Simulation summary

ordered CdS0.4Se0.4Te0.2 [#8], (010) slab, 4.3 Å slab / PBEsol / ionization potential 5.7 eV
CdGe2O5 [#2], (100) slab, 9.7 Å slab / HSEsol / ionization potential 8.0 eV
Bi5SbSe3Te6, point defect Va_Te⁰ (site 5 of 6) in a sheet, 30-atom simulation cell / HISS+SOC (remark: doubtful) / ionization potential 5.3 eV
Sr3SSe2 [Immm], (010) surface, 12.3 Å film / PBEsol / ionization potential 4.5 eV
BiGaSe3 [#11], (010) slab, 15.6 Å slab / LDA (remark: doubtful: the cells may differ in a second way, such as a distortion that only some of them made, so their differences needn't come from the stated change) / ionization potential 5.4 eV
BaAs2Te2Se6 [P-1], (110) surface, 8.6 Å film / HSE06 / ionization potential 5.3 eV
RbTiSe2 [#15], (001) slab, 8.3 Å slab / HSE03 / ionization potential 4.8 eV
GdSI [#59], sheet, 1L / HSEsol / ionization potential 7.3 eV
Sr5N2Se2 [C2/m], (100) surface, 11.5 Å film / HSE06 / ionization potential 3.8 eV
ScSe2, point defect Zr_Sc in a sheet, substitution level 1/12 / HISS / ionization potential 6.6 eV
Hf3S4Se2 [#157], sheet, 4 layers thick / LDA / ionization potential 6.1 eV
ordered Mg0.5Hg0.25Zn0.25S [#156], (11-20) slab, 4.0 Å slab / HSE06 / ionization potential 6.9 eV